Simulation summary

BaCa2Pt (space group Cmcm) by r²SCAN+rVV10 => shear modulus 12 GPa, Young's modulus 31 GPa
Tc3Ni (space group P63/mmc) by r2SCAN => shear modulus 163 GPa, Young's modulus 415 GPa
LiNi2Cu3 (space group R-3m) by r²SCAN+rVV10 => shear modulus 63 GPa, Young's modulus 166 GPa
ordered Hf0.5Zr0.5O2 (space group P-1) by r2SCAN => shear modulus 98 GPa, Young's modulus 251 GPa
Cu2SiTe2S (space group Imm2) by r²SCAN+rVV10 => shear modulus 28 GPa, Young's modulus 74 GPa
CsLuCdTe3 (space group Cmcm) by r2SCAN => shear modulus 13 GPa, Young's modulus 32 GPa
ordered K1.5Na0.5Se (space group Ibam) by r²SCAN+rVV10 => shear modulus 8 GPa, Young's modulus 20 GPa
KUO3 (space group Pm-3m) by r2SCAN => shear modulus 72 GPa, Young's modulus 185 GPa